According to DFT (r2SCAN), MnAg4Sn (R3m, no. 160) has a V/N of 19.2 Å3/atom.